Within DFT-r2SCAN, BaPdTeO6 [P312] is found to have an electronic contribution to the dielectric constant from r2SCAN of 4.42.
Within an optimally tuned hybrid with spin-orbit coupling, RbGeIO$_6$ [P312] is found to have a calculated VBM–CBM gap of 6.26 eV.
Within DFT-r2SCAN, a (111)-oriented Hf$_3$Ge$_2$ surface [P4/mbm] is found to have a work function φ of 4.19 eV.
a (35$\bar{8}$1)-oriented W$_6$Mo surface [R$\bar{3}$] was studied in DFT-r2SCAN, where its work function φ equals 4.26 eV.
Within DFT-r2SCAN, Re$_7$B$_3$ [P6$_3$mc] is found to have a crystal density of 18.64 g/cm3, a ΔE vs. competing phases of 12 meV atom⁻¹, a cohesive energy (E$_{coh}$) of 7.26 eV atom⁻¹ and a Fermi-level density of states of 0.47 per eV per atom. In experiments on Re7B3 (P63mc), the density is 18.63 g/cm³ (hexagonal, theoretical density).
Interstitial H in MgHg2Te3 [Cc] was studied in r²SCAN+rVV10, where its E$_{bind}$ (single H interstitial) equals -1.66 eV, its partial atomic volume of a single added H atom equals 21.6 Å³ and its Δμ$_{tot}$ of the cell upon incorporation of a single H atom equals 0.00 Bohr magnetons.
Within DFT-r2SCAN, Ba$_3$LaMn$_2$O$_8$ [Amm2] (remark: the magnetic order is undecided) is found to have a maximum local magnetic moment of 2.99 Bohr magnetons, a magnetization of 0.40 T, an unsigned degree of spin polarisation at E$_F$ of 100 % and a ferromagnetic stabilization energy relative to the lowest competing magnetic order of 1 meV per magnetic atom.
CaAl12O19 [P63/mmc] was studied in DFT-r2SCAN, where its net spin moment equals 0.00 Bohr magnetons per atom.
Within DFT-r2SCAN, a neutral Ag vacancy in Ag2InAlSe4 [I-4] is found to have a total magnetic moment difference (cell with one vacancy minus perfect cell) of 0.00 Bohr magnetons.
a (110)-oriented Cs$_{12}$PdIr$_3$F$_{28}$ surface [Immm] was studied in DFT-r2SCAN, where its surface formation energy equals 0.17 J/m2.
Within r²SCAN+rVV10, Ti$_6$ON$_2$ [P$\bar{3}$1m] is found to have a rigidity modulus of 103 GPa and an elastic modulus of 264 GPa.
a (010)-oriented Mg$_7$Tl$_5$ surface [Cmmm] was studied in DFT-r2SCAN, where its work function φ equals 3.87 eV.